First-principles data

Cd2SeTe in P3m1, -1.5% biaxial strain in the (0001) plane | r2SCAN | lowest optical-branch frequency at the BZ center (negative for an imaginary mode) 29.05 cm-1
Mo1 Ta1 in Cmmm | PBE | ρ 13.60 g/cc | ⟨d_NN⟩ 2.762 Å | lattice parameter a 3.233 Å | b-axis length 4.670 Å | c-axis lattice parameter 4.480 Å | average of the 14 shortest interatomic distances from the Ta site 2.987 Å
ordered Ga₀.₅Al₀.₅N in Pmn2₁, under an applied pressure of 2 GPa | PBEsol | static relative permittivity 9.3
CuAu-ordered GaP₀.₅As₀.₅, ε_biax = +1.6% in the (001) plane, all other strains zero | MS2 | calculated E_gap 1.06 eV [measured: unstrained GaP0.5As0.5 (alloy, F-43m): band gap 2.05 eV]
Al8 La2 Ni1 in P4/mmm | MACE-MPA-0 (machine-learned potential) (remark: without LO-TO splitting) | top zone-centre optical mode 342 cm-1
ordered Si₀.₅Sn₀.₅ in P3m1 | GFN1-xTB (tight binding) | volume per atom 27.2 A^3/atom
Ge1 O6 Si2 in C2, uniaxially strained by -1.6% along [001] | MACE-MPA-0 (machine-learned potential) | elastic strain energy 0.995 meV/atom | applied uniaxial stress (σ > 0 for tension) -1.459 GPa
ordered Cd₀.₅Zn₀.₅S in P6₃mc, (101̄0) in-plane biaxial strain of -2% | LDA | volume per atom 21.1 A^3/atom